Simulation summary

Calculations on GeCl4 adsorbed on amorphous HfO2 surface bearing 6.7 OH groups per nm² (1.19 nm² cell) with ωB97M-V//r²SCAN+rVV10 (remark: not checked against measurements; one patch of a glass that a learned potential made) yield a molecular adsorption energy (negative if bound) of -1.32 eV.